Calculated properties

BiSbSeTe₂, sheet, +2% biaxial strain in its plane | PBEsol (remark: doubtful) | ionization energy: 5.28 eV
tantalum niobium nitride (TaNbN₂) [C2], -0.5% biaxial strain in the (010) plane | PET-MAD-S 1.6 (machine-learned potential) | cell volume per atom: 11.4 Å³ per atom